crystal & space group & system & theory & remark & calculated minimum vertical band gap [eV] \\
\hline
Fr2NiCl6 & Fm-3m & (110) face, 10.9 Å thick layer & HISS+SOC & - & 2.452 \\
β-YF3-type ytterbium fluoride & - & - & DFT-PBEsol & 4f levels left out & 7.536 \\